DFT results

PdNi2(10-10) surface (P-3m1, no. 164), 11.4-Å-thick slab by r²SCAN => work function 4.7 eV
NbWTi2O8(0 0 1) surface (Immm, no. 71), 6.8-Å-thick slab by PBEsol => work function 4.7 eV
chromium nitride (CrN) (P-6m2, no. 187), (11-20) surface plane, 7.9-Å-thick slab by PBE (remark: doubtful) => work function 4.5 eV
CoCu2(0 0 1) surface (I4/mmm, no. 139), 11.0-Å-thick slab by LDA => work function 5.0 eV
CoPd(1 0 0) surface (C2/m, no. 12), 17.4-Å-thick slab by r²SCAN => work function 4.8 eV
palladium monosilicide (PdSi) (P4/nmm, no. 129), (1 0 1) surface plane, 11.3-Å-thick slab by PBE => work function 4.7 eV
TaCo2Cu(11-20) surface (P3m1, no. 156), 8.0-Å-thick slab by PBEsol => work function 4.5 eV
B2 TiRu(1 1 0) surface, 8.7-Å-thick slab by r²SCAN => work function 4.7 eV
anatase-type tin dioxide(0 0 1) surface, 15.6-Å-thick slab by PBE => work function 6.4 eV [lab value: SnO2 (P42/mnm): work function = 4.9 eV]
indium antimonide (InSb), slab cut parallel to the (110) plane, ~9 Å thick, outermost Sb replaced by N by r2SCAN+rVV10 => work function 4.6 eV
NiZnInSb (P3m1), (11-20) surface, 4.2 Å film by PBE => work function 4.3 eV
D023 ZrAl3 (I4/mmm), (100) surface, 10.0 Å film by PBEsol => work function 4.3 eV [lab value: ZrAl3 (phase not stated): work function = 3.31 eV (1400 K, approximate)]
AlCu(1 0 0) surface (C2/m, no. 12), 12.9-Å-thick slab by PBE => work function 4.4 eV
face-centered cubic gold(1 1 1) surface, 9.4-Å-thick slab by PBE => work function 5.2 eV [lab value: work function = 5.3 eV (single crystal, (111) face)]
TiFe, (110) film, about 8 Å thick, with Co for the outermost Fe by rev-vdW-DF2 => work function 4.5 eV
Ag (R-3m), (0001) surface, 4.7 Å film by r²SCAN (remark: doubtful) => work function 4.5 eV [lab value: Ag (Fm-3m): work function = 4.3 eV (bulk)]
niobium nitride (NbN), slab cut parallel to the (10-10) plane, ~10 Å thick by PBEsol => work function 3.8 eV
CoNiAl2(0 0 1) surface (P21, no. 4), 4.6-Å-thick slab by r²SCAN => work function 4.2 eV
NbCoNiSi2(1 0 0) surface (I-4m2, no. 119), 7.1-Å-thick slab by PBE => work function 4.7 eV
Zr2CAl MAX phase (P63/mmc), (10-10) surface, 5.7 Å film by PBEsol => work function 4.1 eV
Cu2SeBr(11-20) surface (R3m, no. 160), 5.8-Å-thick slab by PBEsol => work function 5.7 eV
ThGe2 (Cmmm), (100) surface, 8.0 Å film by r²SCAN => work function 4.1 eV
Hf4N3(1 0 0) surface (I4/mmm, no. 139), 11.2-Å-thick slab by r2SCAN+D3(BJ) => work function 2.8 eV
Fe2Ni3, slab cut parallel to the (100) plane, thickness ≈ 7 Å, indexed as {211} in the underlying cubic cell, Pd substituted for the outermost Ni by PBE => work function 4.5 eV